First-principles data

InPtY (space group P-62m, #189) by DFT (r2SCAN) -> bulk modulus 110 GPa